DFT results

crystal & symmetry & case & method & remark & result \\
\hline
tetragonal TmOI(001) on top of orthorhombic SrH2(001) & - & - & r2SCAN+rVV10 with HSE06 band edges & 4f levels left out & valence band offset ΔEv (positive if lower in SrH2) -1.87 eV; conduction band offset ΔEc (positive if lower in SrH2) -2.06 eV \\
cubic Cu(100) on monoclinic Al2Ge2O7(100) & - & - & r2SCAN+rVV10 with HSE06 band edges & this method failed a lab check: a barrier's change between two metals on one substrate & electron barrier height 3.41 eV; hole barrier height 2.24 eV \\
P213 ZrOS(100) on P4/nmm SrTiN2(001) & - & - & r2SCAN+rVV10 & - & W_sep 2.09 J m⁻²; shortest nearest-neighbour distance across the interface 2.14 angstrom; interfacial dipole 1.11 eV \\
cubic Cu(110)/SiC(110) (F-43m) interface & - & - & r2SCAN+rVV10 & this method failed a lab check: work of separation & W_sep 2.79 J m⁻² \\
cubic Al(100)/monoclinic BaO2H2(001) interface & - & - & r2SCAN+rVV10 & - & shortest nearest-neighbour distance across the interface 1.78 angstrom; interfacial dipole 1.95 eV \\
MoTe2/WS2 heterobilayer & - & - & r2SCAN+rVV10 with HSE06 band edges & this method failed a lab check: barrier for holes & valence band offset ΔEv (positive if lower in MoTe2) -0.747 eV \\
tetragonal Li2CN2(101)/orthorhombic SrCaSn(001) interface & - & - & r2SCAN+rVV10 & - & W_sep 0.472 J m⁻²; shortest nearest-neighbour distance across the interface 2.59 angstrom; interfacial dipole -1.32 eV \\
cubic Cu15Si4(100)/SnSe(010) (Cmcm) interface & - & - & r2SCAN+rVV10 & - & shortest nearest-neighbour distance across the interface 2.48 angstrom; interfacial dipole 0.781 eV \\
Ni3FeSe4 & P-43m & - & r2SCAN & - & ΔEf -0.3 eV/atom \\
SrAl4O7 & C2/c & - & r2SCAN & - & magnetic moment per atom 0.0 Bohr magnetons per atom \\
P4/nmm WO3(001) on Pm-3m K3OI(100) & - & - & r2SCAN+rVV10 & - & W_sep 2.38 J m⁻²; shortest nearest-neighbour distance across the interface 1.94 angstrom; interfacial dipole 3.77 eV \\
Pnma SrRuO3(010) on P4mm BaTiO3(100) & - & - & r2SCAN+rVV10 with HSE06 band edges & this method failed a lab check: a barrier's change between two metals on one substrate & electron barrier height 1.02 eV; hole barrier height 2.26 eV \\
cubic Cu2O(111)/hexagonal Ba4Ta2O9(0001) interface & - & - & r2SCAN+rVV10 & - & W_sep 1.50 J m⁻²; shortest nearest-neighbour distance across the interface 1.88 angstrom; interfacial dipole 3.16 eV \\
P-3m1 Pr2O3(0001) on Fd-3m Ge(111) & - & - & r2SCAN+rVV10 with HSE06 band edges & 4f levels left out & valence band offset ΔEv (positive if lower in Ge) -4.03 eV; conduction band offset ΔEc (positive if lower in Ge) 0.495 eV \\
Ta(110) on ZrN(001) (rock salt structure) & - & - & r2SCAN+rVV10 & - & W_sep 3.32 J m⁻²; work of adhesion Wad (at most 2γ_metal) 3.32 J m⁻²; contact angle (CA) 80.8 degrees; metal–substrate distance 2.19 angstrom \\
cubic V3Ge(110)/hexagonal BeO(11-20) interface & - & - & r2SCAN+rVV10 & this method failed a lab check: work of separation & W_sep 1.86 J m⁻² \\
cubic Ta(110)/cubic Sc2O3(110) interface, coincidence cell 2 & - & - & r2SCAN+rVV10 & - & shortest nearest-neighbour distance across the interface 2.01 angstrom; interfacial dipole 2.93 eV \\
GaAlP2 & P-4m2 & (100) surface & r2SCAN+rVV10 & - & γ_surf 1.1 J m⁻² \\
orthorhombic RbO(011) on top of cubic Si(111) & - & - & r2SCAN+rVV10 with HSE06 band edges & - & valence band offset ΔEv (positive if lower in Si) -0.400 eV; conduction band offset ΔEc (positive if lower in Si) 1.98 eV \\
cubic KI(100) on top of monoclinic ZnSiO3(110) & - & - & r2SCAN+rVV10 with HSE06 band edges & - & valence band offset ΔEv (positive if lower in ZnSiO3) 1.75 eV; conduction band offset ΔEc (positive if lower in ZnSiO3) 0.907 eV \\
orthorhombic SrBi2Ta2O9(100)/tetragonal SnF4(001) interface & - & - & r2SCAN+rVV10 & - & W_sep 0.389 J m⁻²; shortest nearest-neighbour distance across the interface 2.59 angstrom; interfacial dipole 0.0561 eV \\
cubic Li(110)/tetragonal Hf2Si(211) interface & - & - & r2SCAN+rVV10 & - & W_sep 1.88 J m⁻²; shortest nearest-neighbour distance across the interface 2.54 angstrom; contact potential Vc -1.00 eV \\
gamma-TaON & - & - & r2SCAN & - & magnetic moment per atom 0.0 Bohr magnetons per atom \\
cubic LaPb3(100)/cubic Cu(110) interface, coincidence cell 4 & - & - & r2SCAN+rVV10 & - & W_sep 2.43 J m⁻²; shortest nearest-neighbour distance across the interface 2.67 angstrom; contact potential Vc -1.20 eV \\
cubic PbSe(100)/cubic Cu3TaTe4(100) interface & - & - & r2SCAN+rVV10 & - & W_sep 0.692 J m⁻²; shortest nearest-neighbour distance across the interface 2.57 angstrom; interfacial dipole 0.186 eV \\
Sb2Te3/In2Se3-tet heterobilayer & - & - & HSE06 with r2SCAN's spin-orbit shift & - & theoretical Eg(In2Se3-tet) 1.50 eV; theoretical Eg(Sb2Te3) 0.718 eV \\
cubic Al(100) on cubic CsCl(110) & - & - & r2SCAN+rVV10 with HSE06 band edges & this method failed a lab check: a barrier's change between two metals on one substrate & electron barrier height 2.59 eV; hole barrier height 4.00 eV \\
amorphous Al0.9Tm0.1O1.5 on 4H-SiC & - & - & r2SCAN with hybrid band edges & a learned potential made the glass; 4f levels left out & valence-band offset ΔEv (barrier for holes) 2.89 eV \\
Hf2Ti3BN4 & C2/m & (301) surface & r2SCAN & - & E_vac − EF 3.0 eV \\
cubic Cu(100) on triclinic CaGe2O5(10-1) & - & - & r2SCAN+rVV10 with HSE06 band edges & this method failed a lab check: a barrier's change between two metals on one substrate & electron barrier height 1.81 eV; hole barrier height 2.86 eV \\
hexagonal Mg(0001)/hexagonal Sc5Si3(0001) interface & - & - & r2SCAN+rVV10 & - & W_sep 1.64 J m⁻²; shortest nearest-neighbour distance across the interface 2.86 angstrom; contact potential Vc 1.39 eV \\
Sr0.5Pb0.5HfO3/BaSn0.5Ge0.5O3 heterojunction, strained to PbHf0.25Sn0.75O3 (001) & - & - & a dielectric-dependent hybrid + spin-orbit coupling & this method failed a lab check: barrier for electrons & conduction band offset ΔEc (positive if lower in Sr0.5Pb0.5HfO3) -3.38 eV \\